Task: estimate the GFN1-xTB (tight binding) result for Al4NPAs2 (P-4m2).
Answer: shear modulus (VRH average) 28.06 GPa, Young's modulus (Voigt–Reuss–Hill average) 74.18 GPa, elastic stiffness constant C11 132.9 GPa, elastic stiffness constant C12 38.29 GPa, elastic stiffness constant C13 52.28 GPa and elastic stiffness constant C33 82.45 GPa

Task: estimate the SCAN result for Ba2LuBiO6 (C2/m).
Answer: energy relative to the R-3 phase -0.08 meV atom⁻¹

Q: What does PBEsol give for InSn2TaO6 (Fm-3m) (remark: doubtful)?
A: The k (589 nm) is 0.207.

Task: estimate the MS-PBEl result for PrAg7O12 (Im-3) (+2.25% uniaxial strain along [110], other dimensions held) (remark: 4f levels left out).
Answer: computed electronic band gap 0.0 eV

Task: estimate the TASK result for Ga7P3As4 (R3m).
Answer: computed electronic band gap 1.8 eV

Task: estimate the PBEsol result for Ge2Si5C (P3m1).
Answer: V/N 18 Å³ per atom

Task: estimate the TPSS result for TaRh3Co3Al (Amm2).
Answer: density of states within about 0.2 eV of the Fermi energy 0.872 states/eV per atom

Q: What does MN12-SX give for AgCu (P4/mmm)?
A: The density of states within about 0.2 eV of the Fermi energy is 0.230 states/eV per atom.

Task: estimate the r²SCAN result for Au2HfSSe2 (C2/m).
Answer: lowest photon energy hν with α ≥ 10 μm⁻¹ 1.648 eV, R(589 nm) 35.36 %, RI at 589 nm 3.740, k (589 nm) 0.822, RI at 193 nm 1.948 and k (193 nm) 1.630

Q: What does MACE-MPA-0 (machine-learned potential) give for Mn3B (I-42m)?
A: The formation energy per atom is -0.3 eV/atom.

Q: What does r²SCAN give for Ag4Pb (C2/m)?
A: The formation energy per atom is 0.1 eV/atom.

Task: estimate the PBEsol result for Fr2AgCl6 (Fm-3m) (at 1.5 GPa).
Answer: density of states within about 0.2 eV of the Fermi energy 0.393 states/eV per atom